With DFT (LDA), we obtain for alpha-GaPO4 (space group P3121) a mean electron effective mass of 0.52 electron masses.